Simulation summary

r2SCAN gives YTiF7 (P21/c) a hydrostatic pressure coefficient of the energy gap of 47.7 meV/GPa, a calculated band-gap deformation potential dE_g/d ln V of -2.64 eV, a calculated derivative of the smallest direct gap with respect to ln V of -2.80 eV and a K of 55.4 GPa. r2SCAN+rVV10 predicts that Cs2LiScI6 (P-3m1) has a hydrostatic pressure coefficient of the energy gap of -77.3 meV/GPa, a calculated band-gap deformation potential dE_g/d ln V of 1.10 eV, a calculated derivative of the smallest direct gap with respect to ln V of 1.10 eV and a K of 14.2 GPa. r2SCAN+U predicts that SrZnNiF6 (P-31c) has a hydrostatic pressure coefficient of the energy gap of 29.0 meV/GPa, a calculated band-gap deformation potential dE_g/d ln V of -2.20 eV, a logarithmic volume derivative of the magnetic moment of -0.01 and a K of 75.8 GPa. r2SCAN+U predicts that CaLaFeMoO6 (Pc) has a hydrostatic pressure coefficient of the energy gap of -0.9 meV/GPa, a calculated band-gap deformation potential dE_g/d ln V of 0.16 eV, a calculated derivative of the smallest direct gap with respect to ln V of 0.46 eV, a logarithmic volume derivative of the magnetic moment of 0.22 and a K of 179 GPa. r2SCAN gives Zr2RuPtBi2 (I-42d) a hydrostatic pressure coefficient of the energy gap of 55.4 meV/GPa, a calculated band-gap deformation potential dE_g/d ln V of -7.45 eV, a calculated derivative of the smallest direct gap with respect to ln V of -7.45 eV and a K of 134 GPa. r2SCAN gives GaAl2P3 (Cc) a hydrostatic pressure coefficient of the energy gap of -20.7 meV/GPa, a calculated band-gap deformation potential dE_g/d ln V of 1.85 eV, a calculated derivative of the smallest direct gap with respect to ln V of 1.56 eV and a K of 89.5 GPa. r2SCAN+U predicts that BaBi3Fe3TiO12 (R3) has a hydrostatic pressure coefficient of the energy gap of -12.3 meV/GPa, a calculated band-gap deformation potential dE_g/d ln V of 1.26 eV, a logarithmic volume derivative of the magnetic moment of 0.12 and a K of 103 GPa. r2SCAN+rVV10 gives LaZnInTe3 (Cmcm) a hydrostatic pressure coefficient of the energy gap of -149 meV/GPa, a calculated band-gap deformation potential dE_g/d ln V of 3.58 eV, a calculated derivative of the smallest direct gap with respect to ln V of 2.82 eV and a K of 24.1 GPa.